Crystal, Space group, measured, Theory, E_f [eV per atom]
Sc6RuPtGa, Immm, -, r²SCAN, -0.65
Be2 O2 Sb1, No. 14, -, r2SCAN+rVV10, -2.25
O6 Sb1 Ti2 Tl1, No. 146, -, r2SCAN+rVV10, -2.50
orthorhombic GdTiO3, -, -, r2SCAN+U, -3.55
TlBiS2, R-3m, -, r2SCAN+rVV10, -0.50
Cr1 Mg1 O4 Si1, No. 74, -, r2SCAN+rVV10, -2.67
ErRh2Si (erbium rhodium silicide), No. 63, -, GGA-PBE, -1.02
Bi9 O8 Te3, No. 12, -, r²SCAN, -0.87
NiO, Fm-3m, "formation enthalpy -239.7 kJ/mol, or -1.242 eV/atom (298.15 K)", r2SCAN+U+rVV10, -1.23
K4Cu4Sn5Sb7, R3m, -, r²SCAN, -0.25
BaAgSb (barium silver antimonide), No. 129, -, r2SCAN+rVV10, -0.83
KCuPtS3 (potassium copper platinum sulfide), No. 63, -, GGA-PBE, -0.49